First-principles data

Q: What does DFT (r2SCAN) give for Sm2Zr2O5S2 (I4/mmm) (remark: 4f moments left out)?
A: The magnetic moment is 0.0 μB per atom.